Calculated properties

When CuZr (Pm-3m) (-1% (111) biaxial strain) is calculated with LDA+SOC (remark: doubtful: the average over energy may be far from the value at the Fermi level itself, and can even change the other way), the electronic DOS in a window of about ±0.2 eV centered on the Fermi energy is 1.343 states/eV per atom.

When shandite-type Ni3Sn2S2 (R-3m) (+3% biaxial strain in the (11-20) plane) is calculated with DFT-PBEsol, the electronic DOS in a window of about ±0.2 eV centered on the Fermi energy is 0.546 states/eV per atom, the elastic strain energy is 12.23 meV atom⁻¹ and the average in-plane normal stress (+ tensile, − compressive) is 3.899 GPa.

When a 2D form of ZrSnTe4 (ε_biax = +2% in plane) is calculated with DFT-PBEsol (remark: doubtful), the electronic DOS in a window of about ±0.2 eV centered on the Fermi energy is 0.380 states/eV per atom.

We ran DFT-PBEsol on BiRuAl2O6 (R3) (constrained to the BiRuFe2O6 lattice) and found that its electronic DOS in a window of about ±0.2 eV centered on the Fermi energy is 0.454 states/eV per atom, its DOS spin polarization near E_F is -96.35 % and its maximum spin magnetic moment on a single atom is 0.763 Bohr magnetons.

When antiperovskite Sc3InB (Pm-3m) (at 6 GPa) is calculated with DFT-PBEsol, the electronic DOS in a window of about ±0.2 eV centered on the Fermi energy is 1.104 states/eV per atom.

We ran DFT-PBE on Fe2Co3Ag3 (P4mm) (+0.75% uniaxial strain along [001]) and found that its electronic DOS in a window of about ±0.2 eV centered on the Fermi energy is 0.772 states/eV per atom and its maximum spin magnetic moment on a single atom is 2.865 Bohr magnetons.

When Y2Hf3C4P (R3m) (constrained to the Sc2Hf3C4P lattice) is calculated with DFT-PBEsol, the electronic DOS in a window of about ±0.2 eV centered on the Fermi energy is 0.281 states/eV per atom.

We ran DFT (LDA) on CuAgInSn (P3m1) (+3% biaxial strain in (10-10), no Poisson relaxation) and found that its electronic DOS in a window of about ±0.2 eV centered on the Fermi energy is 0.385 states/eV per atom, its mean Fermi velocity ⟨v_F⟩ is 9.469 10⁵ m/s, its elastic strain energy is 17.67 meV atom⁻¹ and its average in-plane normal stress (+ tensile, − compressive) is 4.515 GPa.

We ran rev-vdW-DF2 on lanthanum hexaboride (Pm-3m) (+4.5% [110]/[001] shear strain) and found that its electronic DOS in a window of about ±0.2 eV centered on the Fermi energy is 0.141 states/eV per atom, its elastic strain energy is 6.112 meV atom⁻¹ and its σ_shear is 4.206 GPa.

We ran DFT-PBEsol on ScNbGa2Sb2 (Amm2) (+1.6% (001) biaxial strain) and found that its electronic DOS in a window of about ±0.2 eV centered on the Fermi energy is 0.378 states/eV per atom, its elastic strain energy is 5.553 meV atom⁻¹ and its average in-plane normal stress (+ tensile, − compressive) is 2.967 GPa.

We ran DFT-PBE on Nb2WMo2 (I4/mmm) and found that its electronic DOS in a window of about ±0.2 eV centered on the Fermi energy is 0.538 states/eV per atom.

We ran DFT-PBEsol on Sr2Cu2SiGe (Pmm2) (+2% biaxial strain in the (001) plane) and found that its electronic DOS in a window of about ±0.2 eV centered on the Fermi energy is 0.517 states/eV per atom, its elastic strain energy is 3.959 meV atom⁻¹ and its average in-plane normal stress (+ tensile, − compressive) is 1.605 GPa.

We ran MS2 on a 2D form of hafnium(IV) telluride and found that its electronic DOS in a window of about ±0.2 eV centered on the Fermi energy is 0.271 states/eV per atom.

We ran DFT (LDA) on γ-TiCu (P4/nmm) (at 8 GPa) and found that its electronic DOS in a window of about ±0.2 eV centered on the Fermi energy is 0.571 states/eV per atom and its mean Fermi velocity ⟨v_F⟩ is 4.040 10⁵ m/s.

When LaPd3B (Pm-3m) (at 4 GPa) is calculated with LAK, the electronic DOS in a window of about ±0.2 eV centered on the Fermi energy is 0.816 states/eV per atom.

We ran WC on Nb2CN (R-3m) (+0.8% [0001] uniaxial strain) and found that its electronic DOS in a window of about ±0.2 eV centered on the Fermi energy is 0.313 states/eV per atom and its mean Fermi velocity ⟨v_F⟩ is 7.218 10⁵ m/s.

When TaSi (Pnma) is calculated with DFT-r2SCAN, the electronic DOS in a window of about ±0.2 eV centered on the Fermi energy is 0.471 states/eV per atom.

We ran DFT-PBEsol on VTiO3 (Pm-3m) (at 4 GPa) and found that its electronic DOS in a window of about ±0.2 eV centered on the Fermi energy is 0.770 states/eV per atom, its DOS spin polarization near E_F is 99.09 % and its maximum spin magnetic moment on a single atom is 2.646 Bohr magnetons.

We ran DFT-PBEsol on SrHfRu4Si4 (C2/m) (-0.8% (010) biaxial strain) and found that its electronic DOS in a window of about ±0.2 eV centered on the Fermi energy is 0.487 states/eV per atom, its elastic strain energy is 1.775 meV atom⁻¹ and its average in-plane normal stress (+ tensile, − compressive) is -2.131 GPa.

When Ta3Al2C3Si2 (R3m) (+0.75% (10-10) biaxial strain) is calculated with DFT-PBEsol, the electronic DOS in a window of about ±0.2 eV centered on the Fermi energy is 0.234 states/eV per atom, the elastic strain energy is 1.757 meV atom⁻¹ and the average in-plane normal stress (+ tensile, − compressive) is 3.094 GPa.

When CdIn2GeO6 (P-6m2) is calculated with DFT-PBEsol, the electronic DOS in a window of about ±0.2 eV centered on the Fermi energy is 0.089 states/eV per atom.

We ran DFT-PBEsol on L12 Fe3Pt (Pm-3m) and found that its electronic DOS in a window of about ±0.2 eV centered on the Fermi energy is 1.166 states/eV per atom, its DOS spin polarization near E_F is -32.23 %, its G_VRH is 63.61 GPa, its VRH Young's modulus is 170.8 GPa, its elastic tensor component C11 is 219.8 GPa and its elastic tensor component C12 is 161.5 GPa.

We ran DFT-r2SCAN on AuGa2 (Fm-3m) (on the lattice of AuAl2) and found that its electronic DOS in a window of about ±0.2 eV centered on the Fermi energy is 0.277 states/eV per atom and its mean Fermi velocity ⟨v_F⟩ is 11.72 10⁵ m/s.

When ZrPtNi2Si4 (Pm) (at 8 GPa) is calculated with DFT-PBEsol, the electronic DOS in a window of about ±0.2 eV centered on the Fermi energy is 0.365 states/eV per atom.